Simulation summary

Compound & Symmetry & Functional & E_form [eV per atom] & experiment \\
\hline
Al₂NiThSi & I4mm & DFT-r2SCAN & -0.71 & - \\
Nb₂KRbO₆ & P4mm & DFT-r2SCAN & -2.73 & - \\
EuGe2-type barium silicide & - & DFT-r2SCAN & -0.42 & BaSi2 (Pnma): formation enthalpy = -36.6 kcal/mol, or -0.529 eV/atom (298 K) \\
MoIrSi & Pnma & DFT-r2SCAN & -0.57 & - \\
antifluorite dipotassium hexachlororhenate & - & DFT-PBE & -1.33 & formation enthalpy = -1333 kJ/mol \\
WHgBa₂O₆ & I4/m & DFT-HSE06 & -2.20 & - \\
ReF6 & C2/c & r2SCAN+rVV10 & -2.35 & - \\
NaTcO(AsO4) & Pnma & DFT-r2SCAN & -1.62 & - \\